At the r²SCAN + spin-orbit coupling level, conduction electrons in TaMgLaBaO6 [F-43m] (remark: The electrons are so heavy that they may hop rather than move in bands, which the calculation assumes) shows a Seebeck coefficient at 600 K and a carrier concentration of 1e+18 cm⁻³ of -894 μV/K, a Seebeck coefficient at 600 K and a carrier concentration of 1e+19 cm⁻³ of -696 μV/K, a Seebeck coefficient at 600 K and a carrier concentration of 1e+20 cm⁻³ of -498 μV/K and a Seebeck coefficient at 600 K and a carrier concentration of 1e+21 cm⁻³ of -299 μV/K.
At the r²SCAN + spin-orbit coupling level, hole carriers in ordered Cd0.75Zn0.25Te [P-43m] shows a Seebeck coefficient at 600 K and a carrier concentration of 1e+18 cm⁻³ of 569 μV/K, a Seebeck coefficient at 600 K and a carrier concentration of 1e+19 cm⁻³ of 372 μV/K, a Seebeck coefficient at 600 K and a carrier concentration of 1e+20 cm⁻³ of 186 μV/K and a Seebeck coefficient at 600 K and a carrier concentration of 1e+21 cm⁻³ of 65 μV/K.